Compound, Symmetry, Case, Functional, Result
TaSi2, -, "(0001) slab, t ≈ 9 Å, outermost Ta atoms replaced with Mo", PBE, WF 4.44 eV
CoSi2, "R-3m, #166", biaxially strained by -1% in the (111) plane, LDA (VWN), density of states within about 0.4 eV of the Fermi energy 0.364 states/eV per atom